Relaxed structures from a DFT study of Sn on Ga's site at the Ga core of the Frank partial of vacancy type in GaAs (F-43m)

They can include metastable forms and reference structures, such as a clean host or a free molecule. Learned potentials proposed many of the starting structures, and made any amorphous part.

The defect in the dipole's cell (As308Ga307Sn, charge +1), relaxed in r2SCAN:
616
Lattice="21.3215 -21.2769 -1.8854 20.0624 21.2769 1.9412 0 0 16.0337" pbc="T T T"
As 23.97 -11.876 0.05
Ga 26.29 -11.047 0.028
As 26.291 -8.588 0.032
Ga 28.539 -7.627 0.008
As 33.072 -7.466 0.034
Ga 7.865 -6.636 0.043
As 28.514 -5.216 0.021
Ga 24.007 -4.55 0.04
As 7.916 -4.168 0.032
Ga 30.563 -3.9 0.039
Ga 10.28 -3.615 -0.032
Ga 3.356 -2.955 0.03
As 24.09 -2.115 0.038
Ga 26.346 -1.228 0.025
As 3.499 -0.471 0.042
As 19.111 -18.341 0.094
Ga 21.5 -17.577 0.095
As 21.586 -15.116 0.073
Ga 23.944 -14.339 0.06
Ga 16.952 -14.094 0.079
As 17.003 -11.632 0.071
Ga 19.35 -10.947 0.065
Ga 12.43 -10.396 0.078
As 19.38 -8.498 0.062
As 12.447 -7.943 0.089
Ga 21.702 -7.756 0.052
Ga 14.816 -7.386 0.059
Ga 35.279 -6.285 0.056
As 21.707 -5.311 0.053
As 14.848 -4.956 0.061
Ga 17.193 -4.327 0.067
As 35.294 -3.755 0.063
Ga 37.65 -2.859 0.057
As 17.245 -1.909 0.089
Ga 29.493 -1.745 0.056
Ga 19.558 -1.172 0.069
Ga 12.704 -0.592 0.094
As 37.731 -0.36 0.054
As 30.43 0.496 0.143
Ga 14.955 2.117 0.217
As 12.599 1.74 0.871
Ga 9.474 7.56 1.786
As 7.361 6.179 1.938
As 14.093 7.652 1.924
As 9.534 10.019 1.876
Ga 11.686 11.32 1.913
Ga 27.462 -14.294 2.035
As 27.475 -11.792 2.04
Ga 29.688 -10.633 2.015
As 29.762 -8.168 2.032
Ga 25.151 -7.773 2.04
Ga 31.893 -6.799 2.041
As 25.149 -5.322 2.041
Ga 27.407 -4.4 2.025
As 31.892 -4.283 2.043
As 4.506 -3.833 2.032
Ga 6.895 -3.164 2.034
As 27.716 -1.965 2.028
Ga 22.991 -1.248 2.05
As 7.174 -0.652 2.023
As 34.074 -0.309 2.044
Ga 4.815 0.318 2.021
As 22.984 1.179 2.045
Ga 25.285 1.961 2.039
As 4.97 2.818 2.01
As 32.162 3.489 2.03
Ga 7.378 3.604 2.018
Ga 34.549 4.047 2.031
As 25.293 4.366 2.024
As 18.536 4.524 2.043
Ga 27.633 4.939 2.029
Ga 20.822 5.306 2.026
As 34.655 6.528 2.015
As 27.721 7.369 2.006
As 20.843 7.744 1.993
Ga 30.097 7.881 2.016
Ga 23.156 8.484 1.997
Ga 16.337 8.58 1.962
As 30.123 10.333 2.001
As 23.186 10.926 1.982
As 16.308 11.022 1.95
Ga 25.525 11.61 1.989
Ga 18.612 11.864 1.964
As 25.562 14.056 1.978
As 18.638 14.32 1.955
Ga 20.978 15.104 1.966
As 21.046 17.564 1.959
As 22.683 -18.407 2.103
Ga 17.943 -17.485 2.095
As 25.12 -15.149 2.067
As 18.065 -15.008 2.081
Ga 20.428 -14.275 2.078
As 20.481 -11.813 2.068
As 13.548 -11.329 2.071
Ga 22.817 -11.047 2.056
Ga 15.901 -10.711 2.074
As 22.842 -8.589 2.053
As 15.924 -8.262 2.074
As 8.959 -7.56 2.055
Ga 18.271 -7.621 2.067
Ga 11.309 -6.958 2.064
As 18.296 -5.185 2.071
As 11.325 -4.476 2.07
Ga 20.609 -4.454 2.06
Ga 13.734 -4.112 2.066
Ga 34.055 -2.952 2.051
As 20.687 -2.018 2.062
As 13.708 -1.717 2.074
Ga 16.084 -1.075 2.081
Ga 38.966 0.457 2.059
Ga 31.904 1.009 2.079
As 16.255 1.316 2.092
Ga 18.52 2.095 2.063
Ga 13.995 5.258 2.127
As 11.572 4.74 2.537
As 12.745 1.498 3.385
As 10.85 6.877 3.662
Ga 12.897 8.272 3.906
As 12.893 10.705 3.925
As 15.153 14.24 3.948
Ga 26.277 -11.045 4.045
As 26.284 -8.584 4.046
As 12.449 -7.931 4.045
Ga 28.515 -7.589 4.028
As 33.076 -7.474 4.044
As 28.499 -5.189 4.037
Ga 24.013 -4.549 4.049
Ga 30.553 -3.887 4.042
Ga 3.356 -2.959 4.029
Ga 29.54 -1.704 4.023
As 3.505 -0.476 4.001
Ga 1.169 0.397 3.998
Ga 35.369 0.522 4.043
As 26.399 1.155 4.045
Ga 15.041 2.111 4.028
As 8.555 2.612 4.046
As 35.621 3.053 4.034
Ga 3.753 3.651 3.996
As 28.734 4.124 4.043
As 21.911 4.454 4.037
Ga 31.119 4.493 4.047
Ga 24.214 5.198 4.045
Ga 17.43 5.346 4.046
As 31.211 6.947 4.019
Ga 33.575 7.491 4.022
As 24.269 7.627 4.002
As 17.438 7.778 3.987
Ga 26.606 8.284 3.989
Ga 19.733 8.587 3.998
As 26.641 10.716 3.987
As 19.748 11.035 3.975
Ga 29.013 11.259 4.002
Ga 15.132 11.762 3.954
Ga 22.074 11.799 3.983
As 22.12 14.255 3.973
Ga 24.473 14.971 3.983
Ga 17.469 15.125 3.957
As 17.507 17.595 3.952
Ga 19.876 18.398 3.959
As 19.977 20.875 3.951
As 19.11 -18.342 4.102
Ga 21.499 -17.581 4.107
As 21.583 -15.119 4.085
Ga 23.94 -14.343 4.075
Ga 16.948 -14.101 4.082
As 23.963 -11.878 4.063
As 17.003 -11.637 4.075
Ga 19.35 -10.948 4.072
Ga 12.436 -10.384 4.06
As 19.382 -8.499 4.069
Ga 21.705 -7.757 4.06
Ga 14.815 -7.366 4.084
Ga 7.857 -6.631 4.059
Ga 35.276 -6.271 4.058
As 21.713 -5.311 4.061
As 14.84 -4.93 4.093
Ga 17.19 -4.323 4.076
As 7.901 -4.16 4.063
As 35.283 -3.74 4.052
Ga 37.642 -2.851 4.064
As 24.104 -2.114 4.053
As 17.247 -1.905 4.066
Ga 19.559 -1.166 4.057
Ga 26.362 -1.224 4.054
Ga 12.709 -0.786 4.134
As 37.714 -0.354 4.054
Ga 8.248 0.111 4.148
As 30.532 0.499 4.051
As 19.56 1.264 4.092
Ga 21.856 2.021 4.051
As 15.17 4.503 4.088
Ga 10.269 -3.639 4.176
Ga 11.028 3.089 4.253
As 10.354 -1.221 4.815
Ga 28.61 1.836 4.8
Ga 9.561 7.319 5.787
As 9.6 9.869 5.833
As 7.349 6.143 5.901
As 13.994 7.52 5.939
Ga 11.686 11.302 5.926
Ga 27.496 -14.315 6.047
As 27.49 -11.808 6.036
Ga 29.718 -10.675 5.957
As 29.775 -8.194 6.004
Ga 31.891 -6.79 6.038
Ga 27.408 -4.385 6.046
As 31.89 -4.271 6.046
As 4.47 -3.849 6.042
As 27.749 -1.954 6.045
As 34.129 -0.335 6.049
Ga 4.669 0.338 6.03
Ga 31.942 0.879 6.039
Ga 25.22 1.917 6.039
As 4.954 2.82 6
As 32.156 3.419 6.03
Ga 7.378 3.597 6.018
Ga 34.529 4.031 6.035
As 25.34 4.345 6.028
Ga 27.666 5.07 6.025
Ga 20.804 5.294 6.042
As 34.651 6.517 6.026
As 27.709 7.465 6.012
As 20.856 7.736 5.998
Ga 30.103 7.894 6.015
Ga 16.249 8.511 5.981
Ga 23.165 8.486 6.003
As 30.132 10.345 6.007
As 23.187 10.926 5.989
As 16.284 10.975 5.963
Ga 25.53 11.59 5.996
Ga 18.592 11.841 5.975
As 25.562 14.042 5.99
As 18.629 14.305 5.965
Ga 20.97 15.096 5.973
As 21.045 17.558 5.963
As 22.694 -18.405 6.114
Ga 17.941 -17.484 6.101
As 25.138 -15.149 6.075
As 18.062 -15.006 6.089
Ga 20.424 -14.274 6.086
As 20.479 -11.812 6.077
As 13.538 -11.308 6.077
Ga 22.814 -11.043 6.067
Ga 15.9 -10.724 6.078
As 22.841 -8.585 6.064
As 15.926 -8.281 6.076
Ga 25.15 -7.766 6.052
As 8.973 -7.567 6.06
Ga 18.27 -7.626 6.074
Ga 11.358 -7.087 6.077
As 25.152 -5.315 6.054
As 18.292 -5.192 6.076
As 11.411 -4.661 6.083
Ga 20.605 -4.46 6.065
Ga 13.747 -4.008 6.1
Ga 6.837 -3.166 6.064
Ga 34.07 -2.954 6.054
As 20.662 -2.026 6.067
As 13.857 -1.565 6.142
Ga 22.972 -1.259 6.055
Ga 16.206 -1.032 6.087
As 6.926 -0.637 6.084
Ga 38.966 0.455 6.059
As 22.943 1.168 6.051
As 16.056 1.369 6.134
Ga 18.386 2.11 6.079
As 18.506 4.535 6.07
Ga 13.896 5.072 6.074
As 12.11 3.424 6.385
As 10.384 -1.185 7.342
Ga 28.611 1.838 7.272
As 10.707 6.854 7.843
Ga 12.83 8.195 7.936
As 12.876 10.658 7.935
Ga 26.29 -11.045 8.045
As 26.293 -8.586 8.049
Ga 28.54 -7.622 8.023
As 33.071 -7.461 8.047
As 28.512 -5.212 8.039
As 7.916 -4.168 8.048
Ga 10.28 -3.614 7.985
Ga 3.355 -2.955 8.047
Ga 29.541 -1.705 8.049
Ga 26.359 -1.219 8.029
Ga 8.335 0.207 7.963
Ga 1.167 0.399 8.033
As 30.53 0.499 8.025
As 26.4 1.159 8.034
As 8.587 2.819 8.046
As 35.62 3.05 8.037
Ga 3.773 3.652 8.005
As 28.734 4.13 8.011
As 21.919 4.452 8.039
Ga 31.12 4.494 8.009
Ga 24.219 5.197 8.012
As 31.211 6.949 8.016
Ga 33.572 7.506 8.021
As 24.267 7.626 8.012
As 17.447 7.777 7.981
Ga 26.604 8.281 8.031
Ga 19.739 8.584 7.992
As 26.637 10.712 8.012
As 19.749 11.031 7.98
Ga 29.008 11.257 8.008
Ga 15.111 11.751 7.957
Ga 22.072 11.794 7.99
As 15.144 14.239 7.952
As 22.111 14.248 7.98
Ga 24.46 14.96 7.987
Ga 17.464 15.125 7.964
As 17.506 17.598 7.956
Ga 19.881 18.402 7.965
As 19.997 20.88 7.956
As 19.111 -18.341 8.105
Ga 21.499 -17.577 8.109
As 21.586 -15.116 8.088
Ga 23.944 -14.338 8.076
Ga 16.952 -14.094 8.092
As 23.971 -11.876 8.066
As 17.004 -11.631 8.086
Ga 19.35 -10.946 8.081
Ga 12.43 -10.396 8.093
As 19.381 -8.497 8.079
As 12.447 -7.943 8.106
Ga 21.703 -7.755 8.069
Ga 14.816 -7.386 8.075
Ga 7.865 -6.636 8.06
Ga 35.275 -6.269 8.067
As 21.709 -5.309 8.069
As 14.849 -4.956 8.077
Ga 24.009 -4.547 8.057
Ga 17.194 -4.327 8.083
Ga 30.555 -3.889 8.051
As 35.283 -3.739 8.064
Ga 37.642 -2.852 8.071
As 24.102 -2.112 8.056
As 17.247 -1.909 8.105
Ga 19.559 -1.172 8.084
Ga 12.704 -0.592 8.11
As 3.5 -0.471 8.058
As 37.715 -0.355 8.065
Ga 35.37 0.52 8.054
As 19.566 1.258 8.052
Ga 21.86 2.018 8.054
As 15.111 4.52 8.117
Ga 17.386 5.348 8.079
Ga 14.955 2.117 8.233
Ga 10.733 4.346 8.161
As 12.6 1.74 8.886
Ga 9.474 7.561 9.802
As 14.093 7.651 9.94
As 9.534 10.021 9.892
Ga 11.686 11.325 9.928
Ga 29.689 -10.633 10.031
As 29.762 -8.168 10.047
Ga 27.407 -4.4 10.044
As 4.506 -3.833 10.049
As 27.716 -1.965 10.048
As 7.174 -0.652 10.04
Ga 4.815 0.318 10.037
Ga 31.904 1.008 9.997
Ga 25.285 1.961 10.042
As 4.97 2.818 10.027
As 32.162 3.488 10.029
Ga 7.378 3.604 10.034
Ga 34.549 4.047 10.033
As 25.293 4.366 10.037
Ga 27.633 4.939 10.027
Ga 20.822 5.306 10.041
As 7.361 6.18 9.955
As 34.655 6.528 10.027
As 27.721 7.369 10.02
As 20.844 7.744 10.009
Ga 30.097 7.881 10.015
Ga 23.156 8.484 10.012
Ga 16.337 8.58 9.978
As 30.123 10.333 10.014
As 23.186 10.926 9.999
As 16.309 11.021 9.965
Ga 25.525 11.61 10.004
Ga 18.613 11.864 9.98
As 25.562 14.056 9.994
As 18.638 14.32 9.971
Ga 20.978 15.104 9.982
As 21.046 17.564 9.974
As 22.683 -18.406 10.119
Ga 17.953 -17.483 10.108
As 25.12 -15.149 10.083
As 18.067 -15.006 10.096
Ga 20.43 -14.274 10.094
Ga 27.462 -14.294 10.051
As 20.482 -11.812 10.084
As 27.475 -11.792 10.056
As 13.549 -11.329 10.087
Ga 22.818 -11.046 10.073
Ga 15.903 -10.711 10.09
As 22.842 -8.589 10.07
As 15.924 -8.262 10.091
Ga 25.151 -7.773 10.056
As 8.959 -7.561 10.072
Ga 18.272 -7.621 10.084
Ga 11.309 -6.959 10.08
Ga 31.893 -6.799 10.056
As 25.149 -5.322 10.059
As 18.296 -5.185 10.088
As 11.325 -4.476 10.086
Ga 20.609 -4.454 10.076
As 31.892 -4.283 10.053
Ga 13.734 -4.112 10.083
Ga 6.895 -3.165 10.051
Ga 34.055 -2.951 10.06
As 20.687 -2.018 10.077
As 13.707 -1.717 10.091
Ga 22.991 -1.248 10.062
Ga 16.084 -1.075 10.097
As 34.074 -0.309 10.054
Ga 38.966 0.457 10.06
As 22.984 1.179 10.06
As 16.256 1.316 10.108
Ga 18.52 2.094 10.077
As 18.536 4.523 10.06
Ga 13.995 5.258 10.143
As 11.571 4.741 10.553
As 12.745 1.498 11.401
As 10.85 6.878 11.678
As 30.43 0.495 11.933
Ga 12.897 8.273 11.922
As 12.892 10.706 11.939
Ga 28.515 -7.594 12.044
Ga 3.356 -2.959 12.045
Ga 29.491 -1.743 12.016
As 3.504 -0.476 12.017
Ga 1.167 0.398 12.012
Ga 35.399 0.529 12.018
Ga 15.041 2.111 12.044
As 35.627 3.057 12.041
Ga 3.753 3.651 12.013
Ga 31.098 4.515 12.011
As 31.209 6.961 12.028
Ga 33.579 7.491 12.032
As 24.268 7.627 12.017
As 17.438 7.778 12.003
Ga 26.605 8.285 12.001
Ga 19.733 8.586 12.014
As 26.64 10.717 12.003
As 19.748 11.034 11.992
Ga 29.014 11.258 12.016
Ga 15.132 11.762 11.967
Ga 22.074 11.799 12
As 15.153 14.24 11.955
As 22.12 14.255 11.989
Ga 24.473 14.971 12
Ga 17.469 15.125 11.972
As 17.507 17.595 11.962
Ga 19.876 18.398 11.973
As 19.977 20.875 11.963
As 19.112 -18.34 12.119
Ga 21.502 -17.581 12.124
As 21.584 -15.118 12.102
Ga 23.941 -14.343 12.091
Ga 16.956 -14.096 12.099
As 23.963 -11.879 12.08
As 17.005 -11.634 12.092
Ga 26.277 -11.046 12.061
Ga 19.352 -10.947 12.089
Ga 12.437 -10.385 12.076
As 26.283 -8.586 12.063
As 19.382 -8.499 12.086
As 12.449 -7.932 12.061
Ga 21.705 -7.757 12.076
As 33.077 -7.479 12.057
Ga 14.814 -7.366 12.101
Ga 7.858 -6.632 12.076
Ga 35.281 -6.287 12.069
As 21.711 -5.312 12.078
As 28.501 -5.193 12.055
As 14.839 -4.931 12.11
Ga 24.011 -4.552 12.066
Ga 17.189 -4.324 12.093
As 7.901 -4.161 12.08
Ga 30.562 -3.897 12.054
As 35.294 -3.755 12.052
Ga 37.649 -2.857 12.078
As 24.092 -2.117 12.07
As 17.245 -1.905 12.083
Ga 19.557 -1.166 12.072
Ga 26.348 -1.233 12.058
As 37.73 -0.358 12.065
As 26.371 1.149 12.063
As 19.557 1.264 12.107
Ga 21.852 2.021 12.063
As 8.555 2.612 12.062
As 28.721 4.133 12.057
As 15.17 4.503 12.104
As 21.911 4.454 12.053
Ga 24.213 5.199 12.058
Ga 17.43 5.346 12.062
Ga 10.269 -3.639 12.193
Ga 12.71 -0.786 12.151
Ga 8.248 0.111 12.164
Ga 11.028 3.089 12.268
As 10.353 -1.221 12.832
Ga 28.568 1.85 12.814
Ga 9.561 7.317 13.804
As 9.6 9.867 13.848
As 7.349 6.142 13.917
Ga 11.687 11.298 13.941
Ga 29.718 -10.68 13.974
As 29.772 -8.201 14.021
Ga 4.668 0.338 14.047
As 4.954 2.82 14.016
As 32.164 3.542 14.046
Ga 7.378 3.596 14.035
As 25.335 4.347 14.045
Ga 27.658 5.081 14.041
As 34.656 6.526 14.043
As 13.994 7.521 13.955
As 27.705 7.473 14.029
As 20.856 7.736 14.015
Ga 30.099 7.897 14.032
Ga 16.249 8.512 13.997
Ga 23.165 8.485 14.02
As 30.132 10.346 14.024
As 23.187 10.925 14.006
As 16.283 10.975 13.978
Ga 25.53 11.59 14.013
Ga 18.591 11.841 13.992
As 25.562 14.042 14.007
As 18.628 14.304 13.98
Ga 20.97 15.096 13.989
As 21.045 17.558 13.979
As 22.694 -18.406 14.132
Ga 17.951 -17.482 14.122
As 25.138 -15.15 14.092
As 18.064 -15.005 14.108
Ga 20.426 -14.273 14.103
Ga 27.496 -14.317 14.064
As 20.479 -11.811 14.094
As 27.489 -11.81 14.053
As 13.538 -11.308 14.095
Ga 22.815 -11.044 14.084
Ga 15.901 -10.724 14.096
As 22.84 -8.586 14.081
As 15.925 -8.281 14.093
Ga 25.149 -7.768 14.068
As 8.973 -7.568 14.078
Ga 18.27 -7.626 14.092
Ga 11.358 -7.088 14.094
Ga 31.891 -6.81 14.055
As 25.151 -5.316 14.07
As 18.29 -5.193 14.093
As 11.411 -4.661 14.1
Ga 20.603 -4.461 14.082
Ga 27.408 -4.388 14.063
As 31.885 -4.29 14.063
Ga 13.746 -4.008 14.117
As 4.47 -3.848 14.058
Ga 6.837 -3.166 14.081
Ga 34.086 -3.047 14.071
As 20.655 -2.027 14.084
As 27.732 -1.954 14.062
Ga 22.962 -1.26 14.072
Ga 16.205 -1.032 14.104
As 6.925 -0.637 14.101
As 34.253 -0.404 14.066
Ga 38.971 0.457 14.076
Sn 31.927 0.872 14.056
As 22.927 1.167 14.068
Ga 25.198 1.919 14.056
Ga 18.386 2.11 14.096
Ga 34.575 4.044 14.051
As 18.506 4.535 14.087
Ga 13.896 5.072 14.09
Ga 20.804 5.294 14.059
As 13.856 -1.565 14.159
As 16.055 1.369 14.151
As 12.11 3.424 14.401
Ga 28.568 1.852 15.292
As 10.384 -1.185 15.358
As 10.707 6.853 15.86
Ga 8.335 0.207 15.98
As 26.372 1.153 16.05
Ga 3.773 3.651 16.022
As 28.72 4.139 16.031
Ga 24.219 5.198 16.033
As 31.209 6.963 16.04
Ga 33.575 7.506 16.045
As 24.266 7.626 16.03
As 17.447 7.778 15.998
Ga 12.831 8.194 15.953
Ga 19.739 8.584 16.009
As 12.876 10.656 15.952
As 26.637 10.713 16.03
As 19.749 11.031 15.997
Ga 29.008 11.255 16.027
Ga 15.112 11.748 15.974
Ga 22.072 11.794 16.007
As 15.145 14.235 15.968
As 22.111 14.248 15.997
Ga 24.46 14.96 16.004
Ga 17.466 15.122 15.98
As 17.509 17.596 15.972
Ga 19.883 18.401 15.982
As 19.999 20.879 15.973
Ga 1.165 0.399 16.053
Ga 35.4 0.528 16.115
As 19.563 1.258 16.071
Ga 21.856 2.019 16.075
As 8.587 2.818 16.062
As 35.627 3.054 16.064
As 15.111 4.52 16.134
As 21.918 4.452 16.057
Ga 31.099 4.516 16.078
Ga 17.386 5.348 16.096
Ga 26.603 8.283 16.053
Ga 10.733 4.345 16.178
